Calculated properties

[DFT (r2SCAN)] polar orthorhombic (Pca21) HfO2, (101) film at +3% biaxial strain, single domain, axis 1 the long one and 3 along the polarization as counted from fluorite (remark: not checked against measurements): stiffness tensor element c44 = 80 GPa, stiffness tensor element c55 = 2 GPa, stiffness tensor element c66 = 97 GPa
[CCSD(T)//ωB97X-D3(BJ)] gas-phase reaction CoCp(CO)2 + Si(NH2)4 → Co(NH2)(CO)2 + Si(NH2)3(cyclo[CHCHCHCHCH]), second reactant: a molecular model of an amino group; surface modeled: silicon nitride (remark: not checked against measurements; a ground state's spin is unsure): H(products) − H(reactants) at 298 K = 293.4 kJ/mol